{"formula": "Ca3Y3As2PS3", "sg": "Cm, #8", "xc": "hybrid DFT (HSE06)", "density [g/cm³]": 3.843, "mean distance to the nearest neighbour [Å]": 2.835, "lattice constant a [Å]": 7.047, "lattice constant b [Å]": 12.21, "lattice constant c [Å]": 7.073, "β of the conventional cell [°]": 109.4}
{"formula": "FeNiRh4S8", "sg": "F-43m", "xc": "DFT (r2SCAN)", "density [g/cm³]": 5.810, "mean distance to the nearest neighbour [Å]": 2.207, "lattice constant a [Å]": 9.636, "mean distance from Fe to its 4 nearest neighbours [Å]": 2.113, "mean distance from Ni to its 4 nearest neighbours [Å]": 2.175}
{"formula": "TiNbAu8", "sg": "P4/m, #83", "xc": "DFT (r2SCAN)", "density [g/cm³]": 16.53, "mean distance to the nearest neighbour [Å]": 2.836, "lattice constant a [Å]": 6.556, "lattice constant c [Å]": 4.013, "mean distance from Ti to its 12 nearest neighbours [Å]": 2.879, "mean distance from Nb to its 12 nearest neighbours [Å]": 2.893}
{"formula": "W4Pt4AgAu3", "sg": "I4mm, #107", "xc": "DFT (r2SCAN)", "density [g/cm³]": 18.93, "mean distance to the nearest neighbour [Å]": 2.738, "lattice constant a [Å]": 3.953, "lattice constant c [Å]": 24.86, "mean distance from Ag to its 12 nearest neighbours [Å]": 2.895, "mean distance from Au to its 12 nearest neighbours [Å]": 2.898}
{"formula": "Nb6AlSn", "sg": "Pm-3, #200", "xc": "DFT (r2SCAN)", "density [g/cm³]": 8.111, "mean distance to the nearest neighbour [Å]": 2.629, "lattice constant a [Å]": 5.241, "mean distance from Al to its 12 nearest neighbours [Å]": 2.910, "mean distance from Sn to its 12 nearest neighbours [Å]": 2.950}
{"formula": "PtCu2Ag3", "sg": "Cm, #8", "xc": "DFT (r2SCAN)", "density [g/cm³]": 11.92, "mean distance to the nearest neighbour [Å]": 2.597, "lattice constant a [Å]": 9.467, "lattice constant b [Å]": 2.839, "lattice constant c [Å]": 7.277, "β of the conventional cell [°]": 113.1}
{"formula": "Ta2Sn3S7Se3", "sg": "Cm, #8", "xc": "r²SCAN+D3(BJ)", "density [g/cm³]": 5.484, "mean distance to the nearest neighbour [Å]": 2.516, "lattice constant a [Å]": 13.58, "lattice constant b [Å]": 3.606, "lattice constant c [Å]": 14.60, "β of the conventional cell [°]": 93.20}
{"formula": "BiSb7O14", "sg": "P1", "xc": "DFT (r2SCAN)", "density [g/cm³]": 6.567, "mean distance to the nearest neighbour [Å]": 1.995, "lattice constant a [Å]": 6.554, "lattice constant b [Å]": 7.418, "lattice constant c [Å]": 7.434, "mean distance from Bi to its 3 nearest neighbours [Å]": 2.217}